First-principles data

Compound & Case & Theory & Isotropic ¹⁴N hyperfine coupling a [MHz] & Axial ¹⁴N hyperfine coupling b (A∥ = a + 2b) [MHz] & Quadrupole coupling eQVzz/h of ¹⁴N [MHz] & Net spin on the atom (in its Voronoi cell) [electrons] \\
\hline
wurtzite AlN & (Be_Al–Zn_Al) defect complex, charge -1, spin 1/2, about Cs symmetry, nucleus: N with 4 Al at 1.88 to 1.90 Å, 2.92 Å from the atom with the most spin, mean of 2 alike & DD-PBE0 on HSE06 geometries & 2.23 & 1.78 & 0.15 & 0.030 \\